formula; symmetry; case; theory; result
Mg2Cd4SeTe5; #25; Au(Mg) (site 2 of 2), 1 in 4; r²SCAN; "unit-cell edge length a 4.520 Å; b-axis length 4.523 Å; c-axis length 19.57 Å; ⟨d⟩ from the doped site to its 4 NNs 2.743 Å; relative variation of the volume per atom -0.807 %"
Zr10Ga6C; #162; Ti(Zr) (site 3 of 3), 5% Ti; r²SCAN; "unit-cell edge length a 8.093 Å; c-axis length 5.721 Å; mean separation between the doped site and its nearest neighbour (NN) 2.154 Å; relative variation of the volume per atom -0.838 %"